Computed values

- SnHfSe₄ (Imma): GGA-PBEsol (remark: without LO-TO splitting) highest optical phonon frequency at Γ 220 cm⁻¹
- AgCo2Ni (P4mm): GGA-PBE net magnetic moment μ 0.96 μ_B/atom